| crystal | space group | system | functional | lowest optical-branch frequency at the BZ center (negative for an imaginary mode) [cm-1] |
|---|---|---|---|---|
| Ag5Al | P4/mmm | at 6 GPa | EAM (force field) | 62.54 |
| HfNb2 | Cmcm | - | r²SCAN | 63.29 |
| cubic PoO2 | Fm-3m, #225 | (001) biaxial strain, ε = +2% | PBEsol | 80.62 |
| monoclinic Hf2TaVS4Se4 | C2/m, #12 | - | r2SCAN+D3(BJ) | -136.4 |
| orthorhombic Al5N2As3 | Imm2, #44 | - | PET-OMat-S (machine-learned potential) | 88.97 |
| cubic PdCu4Sn | F-43m, #216 | - | HSEsol | 54.36 |
| monoclinic Te3SeO8 | C2, #5 | - | r²SCAN | 34.54 |
| rhombohedral SrCu | R-3m, #166 | - | PBEsol | 71.51 |
| triclinic SrPtSe6 | P-1, #2 | - | PBEsol | 33.08 |
| CdHgSeTe | R3m | - | PET-OMAD-S (machine-learned potential) | 18.23 |
| rhombohedral Mg3Hg2Te5 | R3m, #160 | - | r²SCAN | 16.69 |
| rhombohedral Au3AgZn4 | R-3m, #166 | at 5 GPa | r²SCAN | 48.57 |
| tetragonal InGa2AlSb4 | I-4, #82 | +3% uniaxial deformation along [110], cell otherwise fixed | PBEsol | 50.99 |
| rhombohedral InCu2Sb | R-3m, #166 | - | PET-OMat-S (machine-learned potential) | 90.27 |
| trigonal GaInAsN | P3m1, #156 | - | PET-OMat-S (machine-learned potential) | 15.30 |
| rhombohedral Ti3Cd2 | R-3m, #166 | - | PBEsol | 99.36 |